Simulation summary

When Sn on Si's site in diamond cubic Si (Fd-3m) (neutral, 1e20 defects/cm³, 300 K, relaxation-time approximation) is calculated with r2SCAN + T-matrix and Boltzmann transport (remark: this method missed its lab check), the vibrational frequency below which modes carry 50% of the phonon heat flux is 1.7 THz and the phonon MFP at 50% thermal conductivity accumulation is 580 nm.
We ran PBEsol (partly with r2SCAN force constants) + T-matrix and Boltzmann transport on Zr on Zn's site in wurtzite ZnO (P63mc) (charge +2, no free-carrier scattering, 1e20 defects/cm³, 300 K, relaxation-time approximation) (remark: the same calculation in r2SCAN missed its lab check on dopants that give free carriers; the defect's scattering is probably a little low; the change in the bonds probably reaches beyond the atoms calculated) and found that its vibrational frequency below which modes carry 50% of the phonon heat flux is 2.2 THz and its phonon MFP at 50% thermal conductivity accumulation is 65 nm.